Computed values

Calculations on the etch step *InCl + Cl2(g) → *InCl-Cl + Cl (on 1 P), where Cl is shared with In (Cl2 splitting its Cl-Cl bond; once the site has reacted with 1 Cl2) on bare InP(110) (1.47 nm² cell) with r2SCAN+rVV10 yield a ZPVE correction to the adsorption energy before reaction of 0.03 eV and a zero-point energy correction to the reaction energy, from separated reactants to product of 0.02 eV.
Calculations on the etch step (*N)2ZrF2 + HF(g) → (*N)ZrF3 + *NH (HF breaking the Zr-N back bond; once the site has reacted with 1 HF; Zr in place of the reacting Si atom; the site also has a dative bond to *NH; the site also has a dative bond to *NH2) on β-Si3N4(0001) with 6.0 NH2 and 6.0 NH per nm² (1.50 nm² cell) with r2SCAN+rVV10 yield a change in zero-point energy upon adsorption, before reaction of 0.04 eV and a ZPE correction to the reaction energy (separated reactants → product) of 0.11 eV.
With r2SCAN+rVV10, we obtain for the etch step Br(g) → Br (on the site's own Ge), with none of the surface's bonds parted (the first reaction of Br• near the Ge-Ge dimer bond of (*Ge)2(*GeCl)GeCl) on Cl-terminated Ge(100)-(2×1), one Cl per dimer atom (periodic surface cell, 1.28 nm² in area) (remark: without the halogen atom's spin-orbit coupling) a ZPVE correction to the adsorption energy before reaction of 0.01 eV.
With r2SCAN+rVV10, we obtain for the reaction O-H* + Ti(NMe2)4 → O-Ti(NMe2)3* + HNMe2 (first ligand exchange) on Si(111), with one OH on each top Si atom (simulation box cross-sectional area: 1.15 nm2) a ZPE contribution to the adsorption energy of the intact reactant of 0.00 eV and a ZPE contribution to ΔE_rxn (separated products relative to separated reactants) of 0.04 eV.
With r2SCAN+rVV10, we obtain for the reaction AsH3(g) → AsH2* + H* (dissociative adsorption; AsH2 goes to the Ga adatom and H to the N rest atom) at an adatom and the nearest rest atom (bare Ga and bare N) on clean GaN(000-1)-(2×2) with Ga adatoms (slab model with a 1.05 nm² lateral cell) a change in zero-point energy on adsorption, before reaction of 0.05 eV and a zero-point energy correction to the reaction energy from the separated reactants to the product of 0.16 eV.
Calculations on the reaction Ti(NMe2)4 → Ti(NMe2)3* + NMe2* (dissociative adsorption) on clean cobalt (0001) surface (slab model with a 0.84 nm² lateral cell) with r2SCAN+rVV10 yield a change in zero-point energy on adsorption, before reaction of 0.00 eV and a zero-point energy correction to the reaction energy from the separated reactants to the product of 0.00 eV.
Calculations on the etch step CCl4(g) → CCl3 (near the surface, with no covalent bond to it) + Cl (on 1 Ti), with the surface's Ti-O and Ti-O parted, where the CCl3 is held as a cation (CCl4 breaking its C-Cl bond) on pristine anatase TiO2(001) (periodic surface cell, 1.28 nm² in area) with r2SCAN+rVV10 (remark: the surface is metastable, as it has a lower form) yield a ZPVE correction to the adsorption energy before reaction of 0.02 eV and a zero-point energy correction to the reaction energy, from separated reactants to product of 0.04 eV.
With r2SCAN+rVV10, we obtain for the etch step Br2(g) → Br (on 1 Hf and 1 O) + Br (on 2 Hf), with the surface's Hf-O formed, and Hf-O parted (Br2 breaking its Br-Br bond) on pristine monoclinic HfO2(001) (periodic surface cell, 1.06 nm² in area) (remark: the surface is metastable, as it has a lower form) a ZPVE correction to the adsorption energy before reaction of 0.02 eV and a zero-point energy correction to the reaction energy, from separated reactants to product of 0.02 eV.
Calculations on the ligand transfer F* + SnCl4 → Cl* + SnFCl3, which hands Cl to a top Zr atom (originally bonded to 5 F and 3 O) on fluorinated m-ZrO2(-111) with 18.0 F/nm² (periodic surface cell, 1.33 nm² in area) with r2SCAN+rVV10 (remark: the starting site has a lower form; the surface is metastable, as it has a lower form) yield a ZPVE correction to the adsorption energy before reaction of 0.02 eV.
Calculations on the reaction CoCp2 → Co(C5H5)* + C5H5* (dissociative adsorption) on clean ruthenium (0001) surface (slab model with a 1.01 nm² lateral cell) with r2SCAN+rVV10 yield a change in zero-point energy on adsorption, before reaction of -0.10 eV and a zero-point energy correction to the reaction energy from the separated reactants to the product of -0.06 eV.
Calculations on the reaction GaCl3(g) → GaCl2* + Cl* (dissociative adsorption; GaCl2 goes to the N atom and Cl to the Al atom) at two top atoms that face each other across a trough (bare Al and bare N) on clean AlN(10-10) surface (slab model with a 1.23 nm² lateral cell) with r2SCAN+rVV10 yield a change in zero-point energy on adsorption, before reaction of 0.02 eV.
Calculations on the ligand transfer F* + AlCl(CH3)2 → Cl* + AlF(CH3)2, which hands Cl to the added Zr atom (originally bonded to 6 F) on β-ZrF4(100) with one added ZrF4 unit (1.54 nm² cell) with r2SCAN+rVV10 yield a ZPVE correction to the adsorption energy before reaction of 0.06 eV and a ZPVE correction to ΔE_rxn (separated products relative to separated reactants) of 0.01 eV.
Calculations on the reaction B2H6(g) → BH3* + BH3(g) (dissociative adsorption) at the two atoms of one dimer (bare Ge and bare Ge) on otherwise H-covered Si(001)-2×1, with its top three layers of Ge (slab model with a 2.36 nm² lateral cell) with r2SCAN+rVV10 yield a change in zero-point energy on adsorption, before reaction of 0.03 eV and a ZPE(separated products) − ZPE(separated reactants) of -0.21 eV.
With r2SCAN+rVV10, we obtain for the etch step *GaBr2 + Br2(g) → *GaBr2-Br + Br (on 1 P), where Br is shared with Ga (Br2 splitting its Br-Br bond; once the site has reacted with 2 Br2) on bare GaP(110) (1.25 nm² cell) a change in zero-point energy upon adsorption, before reaction of 0.02 eV and a ZPE correction to the reaction energy (separated reactants → product) of 0.01 eV.
With r2SCAN+rVV10, we obtain for the reaction Ti(NMe2)4 → Ti(NMe2)3* + NMe2* (dissociative adsorption) on clean copper (100) surface (slab model with a 1.01 nm² lateral cell) a change in zero-point energy on adsorption, before reaction of 0.00 eV and a zero-point energy correction to the reaction energy from the separated reactants to the product of -0.02 eV.
With r2SCAN+rVV10, we obtain for the reaction Cl(g) + H* → HCl(g) (abstraction by a radical) at a surface Si atom on H-terminated Si(111) (simulation box cross-sectional area: 1.15 nm2) (remark: other bonds change too; the surface has already gained unpaired spins) a ZPE contribution to the adsorption energy of the intact reactant of 0.02 eV.
Calculations on the reaction AsH3(g) → AsH2* + H* (dissociative adsorption; AsH2 goes to the As atom and H to the Si atom) at the two atoms of one dimer (bare Si and bare As) on bare Si(001)-2×1 surface (slab model with a 2.36 nm² lateral cell) with r2SCAN+rVV10 (remark: the adsorbed state is at another site) yield a change in zero-point energy on adsorption, before reaction of 0.06 eV.
With r2SCAN+rVV10, we obtain for the ligand transfer O* + TaF5 → O-TaF4* + F*, which hands F to a top Mg atom (originally bonded to 5 O) on MgO(100) at zero adsorbate coverage (periodic surface cell, 1.41 nm² in area) a ZPVE correction to the adsorption energy before reaction of 0.03 eV and a zero-point energy correction to the reaction energy, from separated reactants to product of 0.03 eV.
Calculations on the ligand transfer F* + Ga(CH3)3 → CH3* + GaF(CH3)2, which hands CH3 to a top In atom (originally bonded to 6 F) on InF3(01-12) (1.17 nm² cell) with r2SCAN+rVV10 (remark: a ligand has nearly transferred in the adsorbed state) yield a ZPVE correction to the adsorption energy before reaction of 0.04 eV.